Simulation summary

| compound | case | method | remark | ¹⁷O quadrupolar coupling constant C_Q [MHz] |
|---|---|---|---|---|
| low-density amorphous InGaZnO4 (5.53 g/cm³) | O atom (bonded to 1 In, 1 Ga and 2 Zn; 3.98 Å from the defect) at interstitial H (charge +1; as a hydroxyl; nearest metals Zn at 2.3 Å, Ga at 2.4 Å, Zn at 2.8 Å, Zn at 2.9 Å and Zn at 3.1 Å) | LAK on r²SCAN geometries | such values missed their lab check; a learned potential made the glass; the sign means little, as η is near 1 | -2.34 |